Task: estimate the rev-vdW-DF2 result for the band of the O-H stretch of weakly hydrogen-bonded OH bonded to Hf (one mode per cell) at the reacting site before the step O-Hf(C5H5)(OH)2* + H2O → O-Hf(OH)3* + CpH (earlier: HfCp(NMe2)3 binds at O-H and loses NMe2 as HNMe2, then H2O replaces the grafted group's NMe2 with OH, releasing HNMe2 (twice)) on α-cristobalite SiO2(101) with 4.9 single silanols per nm² (1.6 nm² cell) (remark: such values missed their lab check in r2SCAN+rVV10).
Answer: harmonic wavenumber 3581 cm-1

Q: What does PBEsol give for the Br(O) defect in ZnInGaO4 (#160) (ordered approximation, O position with 1 Ga + 3 Zn in the first coordination shell, net defect charge +1) (remark: its small supercell probably lowers the symmetry)?
A: The on-site force constant of Br (softest direction) is 8.1 eV/Å², the on-site force constant of Br (intermediate direction) is 9.1 eV/Å² and the on-site force constant of Br (stiffest direction) is 9.1 eV/Å².

Q: What does PBEsol on HSE06 geometries give for the Mg(Hf)-C(O) complex in HfZrO4 (#7) (polar orthorhombic phase, Hf and Zr in alternate (001) planes, charge +1, spin 1/2, on the O site with 2 Hf and 1 Zr at a mean 2.11 Å, about C1 symmetry, nucleus: Mg with 6 O at 1.95 to 2.31 Å and 1 C at 2.23 Å, part of the defect, 2.23 Å from the atom with the most spin) (remark: this charge is never the stable one)?
A: The quadrupole coupling eQVzz/h of ²⁵Mg is -8.26 MHz and the net spin on the atom (in its Voronoi cell) is 0.019 electrons.

Task: estimate the HSE06 result for C on N's site with added H near the interface of SiO2 on the polar faces of GaN (3.9 Å into the GaN from its (0001) gallium-face interface with SiO2 (interface 1)) (remark: one site in one model; this method missed its lab check).
Answer: isotropic C-13 hyperfine coupling of the atom with the most spin (charge state +1) 48.5 MHz